Task: estimate the ωB97M-V//r²SCAN+rVV10 result for the reaction Ru(EtCp)* + H2 → RuH(EtCp)* + H* (with that H on an atom that held the fragment) on amorphous Si3N4 with 4.3 NH2 and 4.3 NH per nm², carrying the product of N-H* + Ru(EtCp)(dmpd) → N-Ru(EtCp)* + Hdmpd (1.16 nm² periodic slab model) (remark: not checked against measurements; its edge-sharing tetrahedra may be unusually reactive; one patch of a glass that a learned potential made; the precursor's own reaction is doubtful; the reference surface relaxed to a lower form; the slab has a lower form).
Answer: reaction energy (from the separated reactants to the adsorbed products) -0.47 eV

Q: What does optB88-vdW//rev-vdW-DF2 give for CH3NH2(a) → CH3(a) + NH2(a) at the Si-terminated CoSi2(111) surface (remark: not checked against measurements)?
A: The reaction energy (each species adsorbed separately) is -0.64 eV.